First-principles data

Crystal & Symmetry & Case & Theory & Remark & Result \\
\hline
Pt$_{4}$Sc$_{2}$Si$_{3}$Zn & P-4m2 & - & DFT-r2SCAN & - & near-Fermi-level density of states (DOS, window half-width ≈ 0.4 eV) 0.519 states/eV per atom \\
Cd$_{5}$S$_{4}$SeTeZn & Pm & - & Stillinger-Weber (force field) & - & polycrystalline transverse sound velocity 2.612 km/s; Θ$_{D}$ (elastic) 292.4 K \\
Zr2Co2Al & Immm & (100) surface, 8.0 Å film & PBEsol+DMFT & - & maximum long-time d-shell magnetic moment in the paramagnetic phase 0.150 μB; maximum instantaneous local moment of a d shell 1.438 μB; quasiparticle mass enhancement factor m*/m$_{b}$ 1.177 \\
ScBi$_2$AlO$_6$ & P2$_1$/c & - & DFT-r2SCAN & - & polycrystalline transverse sound velocity 3.103 km/s; Θ$_{D}$ (elastic) 452.3 K \\
orthorhombic FeLuO$_{3}$ (100) surface & - & 11.0 Å film & HSE12s & - & ionisation energy 6.63 eV \\
Ag$_{2}$AsS$_{4}$Zn & I-4 & neutral vacant zinc site, 32-atom cell & DFT (LDA) & - & near-Fermi-level density of states (DOS, window half-width ≈ 0.4 eV) 0.280 states/eV per atom \\
Cl$_{4}$MgTl$_{2}$ (110) surface & C2/m & 10.8 Å film & WC & - & conduction band minimum below the vacuum level 2.58 eV \\
Ta4RuRh3Ga2Al2 & Imm2 & - & HISS & - & near-Fermi-level density of states (DOS, window half-width ≈ 0.4 eV) 0.313 states/eV per atom; mixing energy relative to Ta$_{2}$Rh$_{2}$GaAl and Ta$_{2}$Ru$_{2}$GaAl in the P-6m2 structure -18.75 meV atom⁻¹ \\
Ir$_{2}$O$_{6}$Y & P-31m & - & MACE-MPA-0 (machine-learned potential) & not the ground state & compression modulus 132 GPa \\
Cu$_{4}$Pd$_{5}$ (110) surface & I4/mmm & 11.4 Å film & PBEsol+DMFT & - & maximum long-time d-shell magnetic moment in the paramagnetic phase 0.045 μB; maximum instantaneous local moment of a d shell 0.608 μB; quasiparticle mass enhancement factor m*/m$_{b}$ 1.041 \\
MoS$_{3}$TaTe & P2/m & free-standing 2D crystal, 1 layer & r2SCAN+SOC & doubtful: it includes the strain energy of another functional's geometry & enthalpy of formation -0.86 eV per atom \\
CdHg$_{4}$STe$_{4}$ (100) surface & Imm2 & 9.0 Å film & PET-OMat-S (machine-learned potential) & - & surface energy 0.11 J/m2 \\
Ge$_{3}$La$_{3}$Pd & Imm2 & neutral vacant germanium site (next to 2 Ge), 35-atom cell & DFT-r2SCAN & - & near-Fermi-level density of states (DOS, window half-width ≈ 0.4 eV) 0.703 states/eV per atom \\
In4GaAl3P8 & Cm & neutral In vacancy (site 3 of 3), 32-atom cell, from the pure elements & BEEF-vdW & doubtful: it includes the strain energy of another functional's geometry & E$_{f}$ 2.69 eV \\
Y5Zr3N8 & R-3m & neutral N vacancy (next to 3 Y and 3 Zr), 32-atom cell & DFT-r2SCAN & - & near-Fermi-level density of states (DOS, window half-width ≈ 0.4 eV) 0.232 states/eV per atom \\
KMg$_{2}$NaP$_{2}$ & P4mm & neutral vacant phosphorus site (site 2 of 2), 24-atom cell, from the pure elements & PBEsol+D3(BJ) & doubtful: it includes the strain energy of another functional's geometry & E$_{f}$ 3.83 eV \\
AgAuIn$_{4}$ & P4/mmm & - & r2SCAN+SOC & - & near-Fermi-level density of states (DOS, window half-width ≈ 0.2 eV) 0.338 states/eV per atom \\
HSSc (11-20) surface & P-6m2 & 6.9 Å film & DFT-HSE06 & - & calculated energy gap 2.41 eV \\
gamma-titanium monoaluminide & - & cobalt atom occupying an aluminum lattice site, 1 in 16 & optPBE-vdW & - & ΔE$_{sub}$ 0.49 eV \\
YScN2 & Pmmm & neutral Y vacancy (site 1 of 2), 24-atom cell & HSEsol & doubtful: the moment doesn't fit the electron count, so bands are partly filled on this k-mesh & calculated largest gap near E$_{F}$ 0.594 eV; calculated energy gap between occupied and unoccupied states 0.000 eV; M$_{tot}$ per cell 2.494 μB; highest spin moment of any atom 0.308 μB \\
YbMgSn & P31m & neutral Sn vacancy (next to 3 Mg and 6 Yb), 27-atom cell, from the pure elements & DFT-HSE06 & doubtful: it includes the strain energy of another functional's geometry & E$_{f}$ 3.02 eV \\
CGeSi$_{2}$ & Cm & neutral germanium on the silicon site (site 8 of 8), 48-atom cell, from the pure elements & PET-OMat-S (machine-learned potential) & - & E$_{f}$ 0.35 eV \\
La4O & Pm-3m & - & DFT-PBEsol & - & near-Fermi-level density of states (DOS, window half-width ≈ 0.4 eV) 1.084 states/eV per atom \\
BrCsO$_{4}$ (001) surface & I4$_{1}$/amd & 14.8 Å film & DFT-PBEsol & - & ionisation energy 7.31 eV \\
Fe$_{6}$MnNiPt$_{2}$ & P4mm & - & DFT-PBEsol & doubtful & stiffness matrix element C13 182.3 GPa; stiffness matrix element C33 240.6 GPa; stiffness matrix element C44 134.3 GPa; highest spin moment of any atom 2.863 μB; Poisson's ratio (Voigt–Reuss–Hill average) 0.310 \\
PTeY$_{2}$ & R-3m & - & r2SCAN+SOC & doubtful: it includes the strain energy of another functional's geometry & enthalpy of formation -1.82 eV per atom \\
KO$_{2}$Tl & R-3m & indium atom occupying a thallium lattice site, 1 in 13 & DFT (LDA) & - & calculated largest gap near E$_{F}$ 0.930 eV; calculated energy gap between occupied and unoccupied states 0.930 eV \\
InPd$_{2}$SnSr & - & thin (100)-oriented layer, about 9 Å thick (on the ordered crystal's own axes), with Ge for the outermost Sn & HSEsol & - & WF 3.72 eV \\
ordered Mg$_{0.2}$Hg$_{0.8}$Te (010) surface & R3m & 9.2 Å film & DFT-HSE06 & - & calculated energy gap 1.57 eV \\
ordered MgSe$_{0.8}$Te$_{0.2}$ & I4/m & - & M06 & - & calculated energy gap 2.99 eV \\
ordered KI$_{0.25}$Cl$_{0.75}$ & Pm-3m & - & DFT (LDA) & - & enthalpy of formation -1.99 eV per atom \\
Pt2Cu & I4/mmm & (001) surface, 22.3 Å film & HSE12 & doubtful: it includes the strain energy of another functional's geometry & surface energy 1.99 J/m2 \\